{"compound": "Ba1 Cu1 O2 Se1 Sr1", "space_group": "I4/mmm, no. 139", "system": "under biaxial strain of +0.5% in the (001) plane", "method": "optB88-vdW", "mean density of states in a window of roughly ±0.4 eV centred on EF [states/eV per atom]": 0.374}